Simulation summary

non-crystalline Ga-Zn oxide of metal composition Ga:Zn = 1:5, O atom (bonded to 1 Ga and 3 Zn; 2.89 Å from the defect) at an O vacancy holding one H (charge +1; as H on metal; the missing O was bonded to 5 Zn; nearest metals Zn at 2.1 Å, Zn at 2.1 Å, Zn at 2.4 Å, Zn at 2.4 Å and Zn at 2.8 Å); LAK on r2SCAN geometries (remark: such values missed their lab check; a learned potential made the glass); C_Q(¹⁷O): -3.79 MHz
amorphous 2:1:2 indium-gallium-zinc oxide, O atom (bonded to 1 In and 2 Zn; 3.83 Å from the defect) at an O vacancy with one H 2.3 Å away (charge -1; as H on metal; the missing O was bonded to 2 In and 1 Zn; the metals nearest to the vacant site are In at 1.6 Å, In at 1.8 Å, Zn at 2.3 Å, Zn at 2.8 Å and Zn at 3.3 Å); HSE06 on r2SCAN geometries (remark: such values missed their lab check; a learned potential made the glass; metals trap two of the electrons, and in HSE06 such forms are almost never as stable as charge +1); C_Q(¹⁷O): 4.89 MHz